Task: estimate the r²SCAN result for Al3Ti [I4/mmm] (D022 structure, in shear on (001) along [010], other stresses relaxed).
Answer: stiffness of the softest long-wavelength acoustic mode at a shear strain of 21% 9.7 GPa

Task: estimate the r²SCAN result for BeTe [F-43m] (in tension along [111], other stresses relaxed).
Answer: effective elastic modulus of the slowest sound wave at tensile strain ε = 12.5% 9.2 GPa

Q: What does r²SCAN give for TiO2 [I41/amd] (anatase structure, in shear on (011) along [100], other stresses relaxed)?
A: The stiffness of the softest long-wavelength acoustic mode at a shear strain of 14% is 20.9 GPa.

Q: What does r²SCAN+rVV10 give for BN [P63/mmc] (layered hexagonal structure, in tension along [10-10], other stresses relaxed)?
A: The effective elastic modulus of the slowest sound wave at tensile strain ε = 15% is 7.3 GPa.

Task: estimate the r²SCAN result for Al3Pd2 [P-3m1] (D513 structure, in shear on (0001) along [-12-10], other stresses relaxed) (remark: the indices depend on the axes' setting, which may be turned 180° about c from the usual one).
Answer: stiffness of the softest long-wavelength acoustic mode at a shear strain of 17.5% 8.3 GPa

Task: estimate the r²SCAN result for Al3Ta [I4/mmm] (D022 structure, under a constant hydrostatic tension of 2 GPa, in tension along [100], other stresses relaxed, stress and strain counted from the hydrostatic state) (remark: past the first instability in r2SCAN).
Answer: effective elastic modulus of the slowest sound wave at tensile strain ε = 13.8% 16.4 GPa

Task: estimate the r²SCAN result for CdTe [F-43m] (in hydrostatic tension) (remark: past the first instability in r2SCAN).
Answer: ρv² of the softest acoustic branch in the long-wave limit (mean linear strain ε = 12%) -2.8 GPa

Task: estimate the r²SCAN result for Al2Pt [Fm-3m] (fluorite-type structure, under a constant hydrostatic tension of 2 GPa, in tension along [111], other stresses relaxed, stress and strain counted from the hydrostatic state) (remark: past the first instability in r2SCAN).
Answer: effective elastic modulus of the slowest sound wave at tensile strain ε = 17.5% 2.9 GPa, effective elastic modulus of the slowest sound wave at tensile strain ε = 20% 2.3 GPa, effective elastic modulus of the slowest sound wave at tensile strain ε = 22.5% -3.5 GPa and effective elastic modulus of the slowest sound wave at tensile strain ε = 25% -7.4 GPa

Task: estimate the r²SCAN result for BAs [F-43m] (in biaxial tension in (100), equal strains in the plane, free along its normal).
Answer: effective elastic constant of the slowest sound wave at a biaxial strain of 20% 18.1 GPa

Task: estimate the r²SCAN result for IrO2 [P42/mnm] (rutile-type structure, in tension along [110], other stresses relaxed) (remark: past the first instability in r2SCAN).
Answer: effective elastic modulus of the slowest sound wave at tensile strain ε = 15% 23.7 GPa

Task: estimate the r²SCAN result for AlRh [Pm-3m] (in tension along [100], other stresses relaxed) (remark: past the first instability in r2SCAN).
Answer: effective elastic modulus of the slowest sound wave at tensile strain ε = 27.5% 34.0 GPa, effective elastic modulus of the slowest sound wave at tensile strain ε = 30% 26.4 GPa and effective elastic modulus of the slowest sound wave at tensile strain ε = 47.5% -21.7 GPa

Task: estimate the r²SCAN result for Sn [I41/amd] (white-tin-type structure, in shear on (110) along [001], other stresses relaxed) (remark: past the first instability in r2SCAN).
Answer: stiffness of the softest long-wavelength acoustic mode at a shear strain of 10.5% -7.0 GPa

Task: estimate the r²SCAN result for ZrN [Fm-3m] (in tension along [210], other stresses relaxed).
Answer: effective elastic modulus of the slowest sound wave at tensile strain ε = 12.5% 49.5 GPa

Task: estimate the r²SCAN result for Al3Nb [I4/mmm] (D022 structure, under a constant hydrostatic tension of 2 GPa, in tension along [001], other stresses relaxed, stress and strain counted from the hydrostatic state).
Answer: effective elastic modulus of the slowest sound wave at tensile strain ε = 12.5% 45.2 GPa and effective elastic modulus of the slowest sound wave at tensile strain ε = 15% 37.3 GPa

Q: What does r²SCAN give for AlCo [Pm-3m] (under a constant hydrostatic pressure of 4 GPa, in tension along [100], other stresses relaxed, stress and strain counted from the hydrostatic state) (remark: run without spin, though a magnetic state lies lower at the highest stress; past the first instability in r2SCAN)?
A: The effective elastic modulus of the slowest sound wave at tensile strain ε = 27.5% is 41.0 GPa, the effective elastic modulus of the slowest sound wave at tensile strain ε = 30% is 34.7 GPa, the effective elastic modulus of the slowest sound wave at tensile strain ε = 35% is 14.2 GPa and the effective elastic modulus of the slowest sound wave at tensile strain ε = 55% is -46.7 GPa.

Q: What does r²SCAN give for RuSi [Pm-3m] (in hydrostatic tension) (remark: past the first instability in r2SCAN)?
A: The ρv² of the softest acoustic branch in the long-wave limit (mean linear strain ε = 6%) is 8.6 GPa, the ρv² of the softest acoustic branch in the long-wave limit (mean linear strain ε = 8%) is -5.2 GPa and the ρv² of the softest acoustic branch in the long-wave limit (mean linear strain ε = 12%) is -26.2 GPa.